DFT results

At the HISS level, a near-interface fluorine interstitial in SiO2/Si(001) model 2 (1.3 Å into the Si from interface 1, bonded to 2 Si at charge +1, bonded to 1 Si at charge -1) (remark: one site in one model; includes a wider rearrangement of the stack; its rebonding leaves an atom further out short of a bond; the defect moves or rebonds away from this site; its depth differs with its charge; the same calculation in HSE06 missed its lab check) shows a thermodynamic transition level ε(+1/-1) relative to the Si valence band maximum of 0.80 eV.